DFT results

Compound, Space group, Case, Method, Magnetic moment per atom [μ_B/atom]
GdVO4 (gadolinium vanadate), "I41/amd, No. 141", -1.6% uniaxial strain along [001], DFT (PBEsol), 1.2
BaCeGe2, Cmcm, -, DFT (PBEsol), 0.2